Calculated properties

r²SCAN run on PbCrF5 (P21/c) finished: max. atomic spin moment ms = 2.860 μB
MACE-MPA-0 (machine-learned potential) run on GeSi5 (P3m1) finished: volume per atom = 21 A^3/atom
GGA-PBE run on zirconium tantalum tungsten carbide (ZrTa2W3C6) (Cm) finished: E_form = -0.3 eV per atom
r²SCAN run on intermetallic GaZr (P-6m2) finished: softest optical mode frequency at q = 0 (negative if unstable) = 97.79 cm⁻¹
r²SCAN run on manganese chromium iron oxide (Mn2CrFe3O8) (R-3m) finished: max. atomic spin moment ms = 4.320 μB
GGA-PBE run on strontium zirconium titanium oxide (Sr2ZrTiO6) (P4/mmm) (remark: doubtful) finished: CBM effective mass = 0.66 mₑ
GGA-PBEsol run on CrNb3S6 (P6322), +1% biaxial strain in the (10-10) plane finished: spin polarization near the Fermi level = 55.74 %, max. atomic spin moment ms = 2.512 μB, mean in-plane stress σ∥ (positive = tensile) = 1.957 GPa
GGA-PBEsol run on intermetallic Co6Cu (R-3m) finished: density of electronic states g(E) within roughly 0.2 eV on either side of the Fermi level = 0.966 states/eV per atom, spin polarization near the Fermi level = -67.34 %, max. atomic spin moment ms = 1.655 μB
PBE0 run on CdHgSTe (P3m1), +0.5% strain applied along the [0001] axis finished: calculated Eg (direct) = 0.520 eV
PBE+D3(BJ) run on Zr2Pt3S2Se8 (P-3m1), +1.2% strain applied along the [11-20] axis finished: lattice parameter along the a axis = 3.720 angstrom, c-axis length = 26.79 angstrom, ρ_calc = 7.514 g cm⁻³, mean nearest-neighbour distance = 2.549 angstrom, shortest center-to-vertex distance in the Pt coordination polyhedron = 2.506 angstrom, maximum first-shell Pt–neighbour separation r_max = 2.523 angstrom
GGA-PBEsol run on Mg4As2Te (P4/mmm) finished: calculated VBM–CBM gap = 0.0 eV
PET-OMAD-S (machine-learned potential) run on defect chalcopyrite zinc indium telluride finished: volume per atom = 33 A^3/atom
GGA-PBEsol run on PbZnSTe (P4/mmm) finished: volume per atom = 25 A^3/atom
GGA-PBEsol run on ordered AlP0.25As0.75 (Amm2) (remark: without LO-TO splitting) finished: maximum zone-center phonon frequency (no LO-TO splitting) = 400 cm⁻¹
GGA-PBEsol run on MgCd2 (C2/m) finished: lattice parameter along the a axis = 11.38 angstrom, length of lattice vector b = 3.118 angstrom, c-axis length = 7.275 angstrom, ρ_calc = 6.708 g cm⁻³, mean nearest-neighbour distance = 3.022 angstrom, conventional-cell β = 107.1 deg
GGA-PBEsol run on intermetallic Ti2Ag (I4/mmm) finished: volume per atom = 17 A^3/atom